Simulation summary

At the r²SCAN level, KZn2Cd2As3 (space group R-3m) shows an average volume per atom of 24.4 Å³/atom.